First-principles data

clean (110) facet of RuAl, ordered monolayer of the amine C8H19N (R-NH2 → RNH2*, R = octyl), 5.32 molecules per nm², 2 per cell by optB88-vdW on rev-vdW-DF2 geometries (remark: not checked against measurements; r2SCAN+rVV10's magnetism here may be an artefact) → reaction energy per molecule (from the uncoated surface and the gas, negative if favourable) -1.76 eV